Crystal  Space group  Method  Result  measured
orthorhombic SrLuAuTe3  Cmcm, orthorhombic  r2SCAN+rVV10  density ρ 7.92 g/cc; cohesive energy (E_coh) 4.29 eV per atom  -
orthorhombic CsRbLuYO4  Pmm2, orthorhombic  HSE  calculated Eg 4.33 eV  -
trigonal Ba3Bi2TeO9  P-3c1, trigonal  DD-r2SCANH with spin-orbit coupling  difference between the lowest direct and fundamental band gaps (E_dir − Eg) in DD-r2SCANH 0.16 eV  -
tetragonal lanthanum oxide chloride  P4/nmm, tetragonal  r2SCAN+rVV10  density ρ 5.45 g/cc; energy above the convex hull of competing phases -224 meV/atom; cohesive energy (E_coh) 6.38 eV per atom  density = 5.41 g/cm³ (PbFCl type, X-ray density from lattice constants, X-ray diffraction)